When tetragonal ordered Mg0.2Hg0.8S0.2Te0.8 [I-4m2] (+1.5% biaxial strain in the (001) plane) is calculated with DFT-HSE06, the cell volume per atom is 33 Å3/atom.
When LiScIrSb [F-43m] is calculated with MACE-MPA-0 (machine-learned potential), the bulk modulus B is 154 GPa.
We ran DFT-PBEsol on ZrNiCdAl [P-6m2] and found that its electronic density of states near the Fermi level (within about 0.2 eV) is 0.430 states/eV per atom, its polycrystalline shear modulus in the Voigt-Reuss-Hill approximation is 58.22 GPa, its E_Hill is 151.1 GPa, its elastic stiffness constant C11 is 197.8 GPa, its elastic stiffness constant C12 is 97.98 GPa and its elastic stiffness constant C13 is 77.53 GPa.
We ran DFT-r2SCAN on hexagonal Pt2Te [P6_3/mmc] (+3% uniaxial strain along [1-100]) (remark: without LO-TO splitting) and found that its highest phonon wavenumber at q = 0 (without LO–TO splitting) is 162 cm-1.
When Ga2AlPSb2 [P3m1] is calculated with DFT (LDA), the cell volume per atom is 25 Å3/atom.
We ran DFT-r2SCAN on Ru and found that its lattice parameter a is 2.706 Å, its lattice constant c is 4.271 Å, its calculated density is 12.39 g/cc, its mean nearest-neighbour (NN) spacing is 2.646 Å and its minimum nearest-neighbour distance for Ru is 2.646 Å. Measurements on it find a = 2.704, c = 4.281 Å (293 K) and a density of 12.1 g/cm³ (hcp).
When Bi12SnO20 [I23] is calculated with DFT-PBEsol, the E_f is -1.3 eV atom⁻¹.
When monoclinic MoAuSe4 [P2/m] is calculated with DFT-r2SCAN, the calculated density is 7.203 g/cc, the mean nearest-neighbour (NN) spacing is 2.528 Å, the lattice parameter a is 5.341 Å, the unit-cell parameter b is 3.531 Å, the lattice constant c is 7.444 Å and the angle β between the conventional lattice vectors a and c is 91.39 deg.
We ran PBEsol+D3 on KRbTl2O2 [Cm] (-1.6% biaxial strain in the (010) plane) and found that its cell volume per atom is 23 Å3/atom.
We ran DFT-PBEsol on FeCo2Ga3 [P4/mmm] and found that its E_f is -0.3 eV atom⁻¹.
We ran DFT-r2SCAN on BeCN2 [I-4m2] (remark: without LO-TO splitting) and found that its highest phonon wavenumber at q = 0 (without LO–TO splitting) is 2152 cm-1.
When orthorhombic ordered In0.5Al0.5As0.5Sb0.5 [Pmm2] (+2.4% uniaxial strain along [010], other dimensions held) is calculated with DFT-r2SCAN (remark: without LO-TO splitting), the highest phonon wavenumber at q = 0 (without LO–TO splitting) is 331 cm-1.
When rhombohedral CsRhTe2 [R-3m] is calculated with TM, the E_f is -0.6 eV atom⁻¹.
We ran DFT-r2SCAN on tetragonal RaAuSeF [P4/nmm] and found that its theoretical lowest direct band-gap energy E_dir is 0.598 eV.
We ran WC on orthorhombic VMoSi2 [Pmm2] and found that its electronic density of states near the Fermi level (within about 0.2 eV) is 0.668 states/eV per atom and its ⟨vF⟩ is 3.757 10⁵ m/s.
We ran DFT-HSE06 on tetragonal MnCoAl [P4/nmm] (remark: doubtful) and found that its cell volume per atom is 14 Å3/atom.